## Ti(OiPr)4 adsorbed on bare NiSi(010), in the setting Pnma, whose b is the shortest axis, non-dissociative adsorption, θ = 0.44 nm⁻²
rev-vdW-DF2 results
remark: not checked against measurements; partly dissociated, with a bond stretched by over 18%; the thin slab distorts; the surface is metastable, as it has a lower form
electronic adsorption energy ΔE_ads, exothermic negative: -2.97 eV

## single N-for-O substitution in a low-density model of amorphous InGaZnO4 at 4.75 g/cm³, where the host O had one 1.81 Å bond to Ga and two bonds to In of 2.05 and 2.21 Å
r2SCAN results
remark: a learned potential made the glass; not checked against measurements, and a related check on crystals missed; the RPA puts such levels lower in energy; one site in one model; may include the glass's own relaxation
charge-state transition level (+/-) under the CBM: 1.06 eV

## Cl/Si0.5Ge0.5(100)-(2×1) (two Cl per dimer, one on each atom), reaction SiH3Me → SiH2Me* + H* (SiH3Me = methylsilane), 1.22 nm² periodic slab model
r²SCAN+rVV10 results
remark: one random arrangement of the alloy
Si-Si separation at the saddle point (bond formed in the reaction): 2.67 Å
H–Ge separation at the saddle point for the bond that forms: 2.08 Å
Si–H separation at the saddle point for the bond that breaks: 1.83 Å
TS imaginary frequency (lower bound): 804 cm⁻¹

## gaseous GaMe2(nBu)
PBE0-D3(BJ) results
r_min(Ga–C), centre to ligand: 1.967 Å
longest center-to-ligand Ga-C distance: 1.974 Å
intrinsic atomic orbital charge on the central Ga: 0.89 e
Bader partial charge on the Ga centre: 1.31 e

## amorphous indium gallium oxide with an atomic In:Ga ratio of 1:5, O atom (bonded to 3 Ga; 3.54 Å from the defect) at interstitial H (charge -1; as a hydroxyl; nearest metals Ga at 2.6 Å, Ga at 2.6 Å, Ga at 2.7 Å, Ga at 2.8 Å and Ga at 2.8 Å)
LAK on r²SCAN geometries results
remark: such values missed their lab check; a learned potential made the glass; metals trap two of the electrons, and in HSE06 such forms are almost never as stable as charge +1; includes a lasting rearrangement of the glass
C_Q (e²qQ/h) of ¹⁷O: 4.42 MHz

## single Ni atom on freestanding pristine monolayer HfS2 in the 1T phase, adsorption site, 48-atom periodic sheet
r²SCAN+rVV10 results
highest occupied level relative to vacuum on the atom side: -6.09 eV
LUMO energy referenced to vacuum at the atom-bearing face: -4.99 eV

## dissociation of Al(CH3)3* into Al(CH3)2* and CH3* on the Rh(111) surface precovered with CH3 at 7.0 nm⁻², periodic surface cell of 1.01 square nanometres
r²SCAN+rVV10//rev-vdW-DF2 results
remark: the same calculation in rev-vdW-DF2 missed its lab check on clean surfaces' barriers; the saddle has no imaginary mode on a rigid slab; the saddle is mainly another motion than the bond's breaking; the slab's lower magnetic state isn't used
activation energy from the adsorbed reactant: 0.43 eV
apparent activation energy relative to the gas-phase reactant: -0.07 eV

## Ru (space group P63/mmc), close-packed steps (A and B in turn) on the (0001) surface, unreconstructed, one layer high, from the vicinal (01-19) surface with terraces 10.5 Å wide, mean of two alternating steps, mean over the Ru atoms with 7 neighbours within 3.15 Å
PBEsol results
outward displacement from the bulk position normal to the vicinal surface: -0.14 Å
average bond length change relative to bulk: -2.6 %
occupied d-band center relative to the Fermi level: -2.58 eV

## Br substituting for one Ir atom 2.2 Å beneath the stepped Ir(211) surface
rev-vdW-DF2 results
remark: this method missed its lab check on pure metals
ΔE for host + HBr(g) → host with Br replacing one Ir + ½ H2(g) + Ir(s): 4.21 eV
segregation energy E_seg with respect to the same type of site at a depth of 4.6 Å (negative if this site is favoured): -0.52 eV

## reaction RuO2* → RuO* + O* on Al-terminated RuAl(100) precovered with 20.5 O per nm², periodic surface cell of 1.07 square nanometres
harmonic transition-state theory on RPBE//rev-vdW-DF2 results
remark: the layer has a lower arrangement that the search missed; the surface itself rearranges; the layer rearranges into a higher form than its reference, and a lower one may exist; may include a further rebuilding of the surface; no saddle, and the path may rise further
log10(s_r) at 300 °C, with s_r the reactive sticking coefficient without blocking by the layer: -21.0

## monoclinic ZrO2, Hg_Zr, spin state with total moment 1 μB for defect charge -1 and 0 μB for defect charge -2
DD-r²SCAN results
remark: one charge is never the lowest (negative U)
charge-state transition level (-/2-) referenced to the VBM: 1.69 eV
charge-state transition level (-/2-) under the CBM: 4.32 eV

## vacancy-compensated Zn-doped wurtzite GaN (Zn on 6.25% of cation sites, vacancies on 2.08% of N sites), zero pressure, one Ga45Zn3N47 SQS
r²SCAN+rVV10 results
remark: not checked against measurements
longitudinal acoustic velocity along c (open circuit): 7.93 km/s